DFT results

## ScAl5N6 [P-4m2], neutral Sc vacancy, 48-atom cell
GGA-PBEsol results
calculated maximum gap around the Fermi energy: 1.561 eV
calculated energy gap between occupied and unoccupied states: 0.000 eV

## VSn2PtS8 [Cm], sheet, 1 layer
DFT-LDA results
largest on-site spin moment: 1.001 μB

## tetragonal NbRh$_{2}$Al$_{3}$ [P4/mmm, no. 123], Hg substitutional on Al (HgAl) (8-fold site), on 1 of 12 sublattice sites
r2SCAN+SOC results
remark: doubtful: it includes the strain energy of another functional's geometry
substitution energy: 3.06 eV

## tetragonal Y$_{2}$Sb(100) [P4/nmm, no. 129], slab thickness = 11.0 Å
HSE06 hybrid DFT results
work function φ: 3.31 eV

## trigonal Pd$_{2}$Te$_{3}$ [P$\bar{3}$m1, no. 164]
HISS results
DOS near E$_{F}$ (about ±0.4 eV): 0.415 states/eV per atom

## monoclinic Ba$_{4}$As$_{2}$ClI [P2/m, no. 10], Se substitutional on Cl (SeCl), on 1 of 4 sublattice sites
GW (G0W0@r2SCAN) results
calculated maximum gap around the Fermi energy: 0.945 eV

## tetragonal HfGe$_{2}$BiO$_{8}$(100) [I$\bar{4}$m2, no. 119], slab thickness = 10.2 Å
HSEsol results
calculated energy gap: 0.00 eV

## trigonal La$_{3}$SeS$_{2}$ [P$\bar{3}$m1, no. 164], neutral S vacancy (VS), supercell of 24 atoms
r2SCAN meta-GGA results
mean outward relaxation of the nearest neighbours around the defect: 0.044 Å
maximum host-atom displacement Δr$_{max}$: 0.048 Å

## rhombohedral YAgAl$_{4}$Ge$_{2}$ [R$\bar{3}$m, no. 166], Pb substitutional on Ag (PbAg), on 1 of 4 sublattice sites
r2SCAN meta-GGA results
DOS near E$_{F}$ (about ±0.4 eV): 0.295 states/eV per atom

## tetragonal Rh$_{2}$CuAl [P4/mmm, no. 123], neutral Cu-on-Rh antisite (CuRh), 32 atoms per supercell, pure elements as reference
r2SCAN+SOC results
remark: doubtful: it includes the strain energy of another functional's geometry
defect formation enthalpy ΔH$_{f}$: 0.46 eV

## rhombohedral NiSnBi [R$\bar{3}$m, no. 166]
SevenNet-l3i5 (machine-learned potential) results
softest optical mode frequency at q = 0 (negative if unstable): 30.60 cm^-1

## Mg2Mo3O8 [P63mc], Fe substituting for Mg (4-fold site), 1 in 4
r2SCAN meta-GGA results
remark: doubtful: this method may have relaxed the cell to another structure than the given one
substitution energy: 3.30 eV

## tetragonal In$_{2}$Ga$_{2}$BAs$_{5}$(100) [I$\bar{4}$m2, no. 119], slab thickness = 4.0 Å
HSE06 hybrid DFT results
conduction band minimum below the vacuum level: 3.85 eV

## Cr$_{2}$Pd$_{2}$C, film, in (10$\bar{1}$1) orientation,, film thickness ~7 Å, plane indexed on the ordered lattice, Mn replacing the outermost Cr atoms
GGA-PBEsol results
remark: doubtful
magnetization M: 0.35 μ_B/atom

## tetragonal AgCuIn$_{2}$Se$_{4}$ [I$\bar{4}$2m, no. 121]
PET-OMAD-S (machine-learned potential) results
E$_{form}$: -0.38 eV atom⁻¹

## rhombohedral MnNi$_{3}$TeSe$_{3}$ [R3m, no. 160]
DFT-LDA results
DOS near E$_{F}$ (about ±0.4 eV): 0.683 states/eV per atom

## Hf$_{3}$TiS$_{3}$Se$_{5}$, ultrathin sheet
TM results
conduction band minimum below the vacuum level: 5.31 eV

## trigonal BaCaPt$_{2}$Ga$_{2}$(11$\bar{2}$0) [P$\bar{3}$m1, no. 164], slab thickness = 6.6 Å
HSE06 hybrid DFT results
work function φ: 3.03 eV

## tetragonal V$_{5}$GaAl$_{2}$(100) [I4/mmm, no. 139], slab thickness = 3.7 Å
r2SCAN meta-GGA results
calculated energy gap: 0.00 eV

## trigonal Zn$_{6}$S$_{3}$Se$_{2}$Te [P3m1, no. 156], Li substitutional on Zn (LiZn) (site 4 of 6), on 1 of 18 sublattice sites
vdW-DF2 results
calculated maximum gap around the Fermi energy: 1.011 eV
calculated energy gap between occupied and unoccupied states: 0.000 eV

## AuBi [Fddd]
GGA-PBEsol results
remark: doubtful
DOS near E$_{F}$ (about ±0.2 eV): 0.420 states/eV per atom

## tetragonal Cs$_{4}$K$_{4}$TeSe$_{3}$ [I4mm, no. 107]
PET-OMat-S (machine-learned potential) results
atomic volume: 43.4 Å³ per atom

## tetragonal PtSe [P4$_{2}$/m, no. 84], neutral Pt vacancy (VPt) (site 2 of 3), Pt-rich case, periodic cell with 32 atoms
GGA-PBEsol results
defect formation enthalpy ΔH$_{f}$: 1.35 eV

## tetragonal Li$_{2}$AcBS$_{4}$ [I$\bar{4}$2m, no. 121]
PET-MAD-S 1.6 (machine-learned potential) results
bulk modulus K: 64 GPa